Formula; Space group; Theory; Remark; Result; experiment
MnNi3H2; P4/mmm; r2SCAN; -; magnetic moment 0.85 μB/atom; -
MnAl2O(BO3)2; R-3; r²SCAN+U; -; magnetic moment 0.42 μB/atom; -
Mn2O(PO4); C2/c; a test of r²SCAN+U+rVV10's magnetic order (no splitting calculated); -; mean altermagnetic splitting in HSE06 0.000 eV; -
FeOCl·4H2O; P4/m; r²SCAN+rVV10; -; formation energy -1.08 eV/atom; -
barium cuprate; I4/mmm; r2SCAN; -; volume 15.3 Å³/atom; -
K3PdBi; Cmcm; r2SCAN; -; formation energy -0.32 eV/atom; -
K4SeS2; R-3m; r²SCAN+rVV10; -; formation energy -1.12 eV/atom; -
NaMn2F6; Cmmm; r²SCAN+U; -; magnetic moment 0.00 μB/atom; -
Rb3LuCl6; R-3c; PBE; -; formation energy -2.17 eV/atom; -
Na2ICl3; R-3m; HSE06; -; calculated least direct gap 2.38 eV; -
LuInS3; P63mc; r²SCAN+rVV10; -; magnetic moment 0.00 μB/atom; -
full-Heusler Ru2MnSn; -; r2SCAN; -; volume 14.9 Å³/atom; -
GdAlWO6; P-31c; r²SCAN+U; the magnetic order is undecided; "largest atomic moment 6.88 μB; magnetisation 0.75 T; lead of parallel spins over the best other order 0.0 meV per magnetic atom"; -
CuAl2PN4; I-42m; HSEsol; -; calculated band gap 2.93 eV; -
rutile-type iron dioxide; -; r2SCAN; -; "largest atomic moment 2.93 μB; magnetisation 0.00 T"; -
K2CrTiN4; I-4; PBE; -; volume 16.6 Å³/atom; -
Li8GaGe; R-3m; r2SCAN; -; "density 2.06 g/cm³; energy above competing phases 8 meV/atom; cohesive energy 2.19 eV/atom; states at Fermi level 0.23 per eV per atom"; -
SrAgAs; P-6m2; HSEsol; -; calculated band gap 0.00 eV; -
PuSnAsP; P4/nmm; PBE; -; formation energy -0.52 eV/atom; -
Li4AgI5; I-4; the Bethe-Salpeter equation (on r²SCAN's bands); -; "binding energy of the lowest singlet exciton by the Bethe-Salpeter equation 0.743 eV; height of the first bright exciton above the lowest singlet 0.000 meV; separation of the lowest singlet from the first that isn't dark 0.000 meV; total oscillator strength of the first bright exciton 4.55 per nm³; best-polarised oscillator strength of the first bright exciton 6.8 per nm³; height of the lowest singlet exciton above the lowest triplet 474.7 meV"; -
antiperovskite Mn3AgN; Pm-3m; PBE; -; magnetic moment 0.00 μB/atom; -
K3Mn4F12; P4/mmm; r²SCAN+U; -; formation energy -3.00 eV/atom; -
MnHfF6; Fm-3m; r²SCAN+U+rVV10; -; "density 4.18 g/cm³; energy above competing phases 35 meV/atom"; density = 4.25 g/cm³ (X-ray density, X-ray powder diffraction)
LaPO; P21/m; r2SCAN; -; formation energy -2.51 eV/atom; -
Cs3Rb4PdP2; Cmcm; r2SCAN; -; volume 66.0 Å³/atom; -
YPd2Sb; Fm-3m; r²SCAN+rVV10; -; formation energy -0.90 eV/atom; -
LuPaPt2; Fm-3m; r2SCAN; -; formation energy -0.99 eV/atom; -
KMnCrF6; F-43m; r²SCAN+U; -; formation energy -3.06 eV/atom; -
Ge2As2Te5; P-3m1; r²SCAN with spin-orbit coupling; -; band gap with spin-orbit coupling in r2SCAN 0.16 eV; -
ThPtGe; P63/mmc; r2SCAN; -; "density 12.65 g/cm³; energy above competing phases 12 meV/atom; cohesive energy 6.36 eV/atom; states at Fermi level 0.40 per eV per atom"; -
SmAg3(PO4)3; Fm-3c; r2SCAN; -; formation energy -1.92 eV/atom; -
silver antimony ditelluride; I-42d; r²SCAN+rVV10; -; calculated band gap 0.00 eV; AgSbTe2 (Fm-3m): band gap = 0.01 eV (very narrow gap, indirect)